DFT results

LuYSi2O7 (C2/c, No. 15) / DFT-LDA / hole effective mass (harmonic mean over directions): 2.478 m₀
Lu2Ge2O5 (P-3m1, No. 164), 8 GPa / r²SCAN / hole effective mass (harmonic mean over directions): 1.392 m₀
Zn2SnSiO6 (R3), +3% biaxial strain in the (0001) plane, other dimensions held / GGA-PBE / hole effective mass (harmonic mean over directions): 3.335 m₀ / total energy per atom referenced to zero strain: 21.57 meV atom⁻¹ / ⟨σ_∥⟩ (tension positive): 10.56 GPa
kalsilite (KAlSiO4) (P63, No. 173) / GGA-PBEsol / hole effective mass (harmonic mean over directions): 1.959 m₀
ordered PbZr0.5Ti0.5O3 (Amm2, No. 38), -1% [100] uniaxial strain / GGA-PBEsol (remark: doubtful) / hole effective mass (harmonic mean over directions): 0.552 m₀
Ba3SrNb2O9 (P63/mmc, No. 194), 6 GPa / WC / hole effective mass (harmonic mean over directions): 2.232 m₀
ScPb2SbO6 (P4/mmm, No. 123), biaxially strained by +3.6% in the (100) plane / r2SCAN+rVV10 / hole effective mass (harmonic mean over directions): 0.599 m₀ / total energy per atom referenced to zero strain: 30.37 meV atom⁻¹ / ⟨σ_∥⟩ (tension positive): 9.639 GPa
PbGeO2 (Cm, No. 8), 1 GPa / DFT-LDA / hole effective mass (harmonic mean over directions): 2.798 m₀